First-principles data

At the rev-vdW-DF2 level, the band of the skeletal bend at C bonded to Al and O (mixed with the skeletal bend at Al bonded to 9 Al and C; motion of the slab's own bonds; one mode per cell) at the reacting site after the step Mo(CO)6 → Mo(CO)5* + CO* on pristine Al(111) (1.1 nm² per periodic cell) (remark: such values missed their lab check in r2SCAN+rVV10; the product may have lower forms) shows a vibrational frequency in the harmonic approximation of 274 1/cm.
According to r2SCAN, a complex of Si substituting for Ga and Zn substituting for Ga in beta-gallium oxide (C2/m) (charge +1, at a 4-fold site of Ga, C1 symmetry, local vibrational mode: the 3rd highest of 4, mainly a stretch of O-Si) (remark: its lab check passed, but had no case like this) has a vibrational frequency in the harmonic approximation of 858 1/cm, a harmonic LVM frequency ω with ³⁰Si instead of ²⁸Si as the defect Si atom of 850 1/cm and a harmonic frequency ω with an O atom 1.66 Å away from the defect's Si labeled as ¹⁸O instead of ¹⁶O of 837 1/cm.
At the r²SCAN+rVV10 level, the band of the Zr-O stretch of OH bonded to Zr (one mode per cell) at the reacting site after the step Zr-O-H* + Hf(NMe2)4 → Zr-O-Hf(NMe2)3* + HNMe2 (earlier: ZrCl4 binds at O-H and loses Cl as HCl, then H2O replaces the grafted group's Cl with OH, releasing HCl (three times)) on α-cristobalite SiO$_2$(101) surface with 4.9 single silanol groups per nm² (1.6 nm² per periodic cell) (remark: such values missed their lab check in r2SCAN+rVV10; the product may have lower forms; less sure, as it couples to atoms that were held) shows a vibrational frequency in the harmonic approximation of 621 1/cm and a ν̃_harm with H replaced by ²H of 601 1/cm.
According to r2SCAN, a complex of B substituting for Ga and a Ga monovacancy in hexagonal gallium nitride (charge 0, C1 symmetry, local vibrational mode: the 2nd highest of 6) (remark: the ground state's spin is unsure; may lie within the host's longitudinal optical band) has a vibrational frequency in the harmonic approximation of 761 1/cm and a harmonic LVM frequency for ¹⁰B instead of ¹¹B at the defect B site of 776 1/cm.